DFT results

Crystal & Space group & Case & Theory & Remark & Substitution energy [eV] \\
\hline
NbS3-I & P-1 & Zr substituting for Nb (site 1 of 2), 1 in 8 & r2SCAN+D3(BJ) & - & -1.46 \\
Ti3Sn intermetallic & No. 221 & Mn_{Ti}, 1 in 24 & r2SCAN+rVV10 & doubtful: the cells may be in different spin or electronic states, so their differences needn't come from the stated change & -0.14 \\
ordered Sc0.4Ga0.2Al0.4N & No. 160 & Cd_{Al} (site 2 of 2), 1 in 8 & r2SCAN+rVV10 & - & 5.98 \\
HfNi2Si2 (hafnium nickel silicide) & No. 139 & Bi_{Hf}, 1 in 5 & PBEsol & - & 4.18 \\
1T-TiS2 & - & F_{S}, 1 in 18 & r2SCAN+rVV10 & - & -2.55 \\
double perovskite Ba2LuIrO6 & - & Pt_{Ir}, 1 in 4 & r2SCAN & - & 0.64 \\
ordered InAs0.75Sb0.25 & No. 121 & P_{As} (site 2 of 2), 1 in 12 & r2SCAN & - & 0.13 \\
Sr3NBi & Pm-3m & Ge substituting for N, 1 in 7 & r2SCAN+D3(BJ)-ATM & - & 3.31 \\
La2Ir4AlSn3 intermetallic & No. 115 & Cd_{Al}, 1 in 4 & r2SCAN+SOC & doubtful: it includes the strain energy of another functional's geometry & 1.21 \\
A15 Nb3Au & - & Bi_{Nb}, 1 in 24 & PET-OMAD-S (machine-learned potential) & - & 0.89 \\
Ni3AuC (nickel gold carbide) & No. 221 & Ga_{Au}, 1 in 8 & vdW-DF-cx & doubtful: it includes the strain energy of another functional's geometry & -1.47 \\
RbICl6 & C2/m & Br substituting for Cl (site 1 of 2), 1 in 24 & PBEsol+D3 & doubtful: it includes the strain energy of another functional's geometry & 0.17 \\
BeAg2SiTe4 & No. 82 & Zn_{Ag} (site 1 of 2), 1 in 16 & PBEsol & doubtful & 0.37 \\
Hg2ZnSTe2 & No. 119 & Sb_{S}, 1 in 5 & LDA & doubtful: it includes the strain energy of another functional's geometry & 1.07 \\
layered hexagonal MgMoN2 & - & Pt_{Mg}, 1 in 8 & PET-OMat-S (machine-learned potential) & - & 6.16 \\
Cs5Hg19 intermetallic & No. 87 & In_{Hg} (4-fold site), 1 in 19 & PET-OMat-S (machine-learned potential) & - & 0.39 \\